First-principles data

[r2SCAN meta-GGA] LiPt(SO4)2 (space group C2/m): n-type DOS effective mass = 4.6 m_e, N_c at 300 K = 2.4e+20 cm⁻³, separation between the lowest conduction band and the next one of the same spin = 0.23 eV, effective mass of a hole (m*_h) = 8.3 m_e, m*_DOS,h = 9.4 m_e, effective density of states for holes at T = 300 K = 7.2e+20 cm⁻³
[r2SCAN+U] Mn7SiO12 (space group I41/acd): n-type DOS effective mass = 2.8 m_e, N_c at 300 K = 1.2e+20 cm⁻³, separation between the lowest conduction band and the next one of the same spin = 0.00 eV, spin splitting between the conduction band edges = 1.83 eV, effective mass of a hole (m*_h) = 36 m_e, m*_DOS,h = 15 m_e
[r2SCAN meta-GGA] CsKC2 (space group Pnma): n-type DOS effective mass = 3.1 m_e, N_c at 300 K = 1.4e+20 cm⁻³, energy separation between the two lowest conduction bands = 0.00 eV, effective mass of a hole (m*_h) = 3.3 m_e, m*_DOS,h = 10 m_e, effective density of states for holes at T = 300 K = 7.9e+20 cm⁻³
[r2SCAN+rVV10] Cs2Pb2Br5F (space group Amm2): n-type DOS effective mass = 0.82 m_e, N_c at 300 K = 1.9e+19 cm⁻³, energy separation between the two lowest conduction bands = 0.14 eV, effective mass of a hole (m*_h) = 0.28 m_e, m*_DOS,h = 0.31 m_e, effective density of states for holes at T = 300 K = 4.3e+18 cm⁻³
[r2SCAN meta-GGA] NaRaRhF6 (space group P312): n-type DOS effective mass = 16 m_e, N_c at 300 K = 1.6e+21 cm⁻³, energy separation between the two lowest conduction bands = 0.02 eV, effective mass of a hole (m*_h) = 39 m_e, m*_DOS,h = 39 m_e, effective density of states for holes at T = 300 K = 6.1e+21 cm⁻³
[r2SCAN meta-GGA] δ-zinc dicyanoaurate: n-type DOS effective mass = 3.7 m_e, N_c at 300 K = 1.8e+20 cm⁻³, energy separation between the two lowest conduction bands = 0.00 eV, effective mass of a hole (m*_h) = 1.4 m_e, m*_DOS,h = 3.7 m_e, effective density of states for holes at T = 300 K = 1.8e+20 cm⁻³
[r2SCAN meta-GGA] Sr2Ga2SiO7 (space group P21): n-type DOS effective mass = 0.42 m_e, N_c at 300 K = 6.9e+18 cm⁻³, energy separation between the two lowest conduction bands = 2.14 eV, effective mass of a hole (m*_h) = 7.8 m_e, m*_DOS,h = 8.0 m_e, effective density of states for holes at T = 300 K = 5.7e+20 cm⁻³
[r2SCAN meta-GGA] Cu2ZnSnS4 (space group Pmn21): n-type DOS effective mass = 0.13 m_e, N_c at 300 K = 1.2e+18 cm⁻³, energy separation between the two lowest conduction bands = 0.48 eV, effective mass of a hole (m*_h) = 0.88 m_e, m*_DOS,h = 1.2 m_e, effective density of states for holes at T = 300 K = 3.3e+19 cm⁻³